{"compound": "orthorhombic In4P3As", "space_group": "Amm2, No. 38", "system": "+1% uniaxial strain along [001]", "method": "GGA-PBEsol", "E_strained − E_unstrained [meV per atom]": 0.440, "uniaxial stress (tension positive) [GPa]": 0.558}
{"compound": "TiW", "space_group": "Pm-3m", "system": "-2.4% uniaxial strain along [111]", "method": "GGA-PBEsol", "lowest optical-branch frequency at the BZ center (negative for an imaginary mode) [1/cm]": 255.0}
{"compound": "Mg2GeSiO6", "space_group": "Cc", "system": "+3.6% uniaxial strain along [010]", "method": "r²SCAN", "d_max from Si to its first coordination shell [Å]": 1.656, "mean transverse normal strain [%]": -0.921}
{"compound": "tetragonal Ni2Pt2Co2RuMn", "space_group": "P4/mmm, No. 123", "system": "-1.2% biaxial strain in the (001) plane", "method": "SevenNet-0 (machine-learned potential)", "remark": "doubtful: it relaxed to a cell whose proportions differ from the given one's by over 8%", "E_strained − E_unstrained [meV per atom]": 0.836, "average in-plane stress (tensile positive) [GPa]": -0.935}